DFT results

At the SevenNet-0 (machine-learned potential) level, the point defect Co_Pt in AuCu3-type YPt3 (1 in every 24 substituted) shows a substitution energy of 1.27 eV.
According to MACE-MPA-0 (machine-learned potential), Au substituting for Pt in PtTe (R-3m) (1 in 14) (remark: doubtful: it includes the strain energy of another functional's geometry) has a substitution energy of 0.76 eV.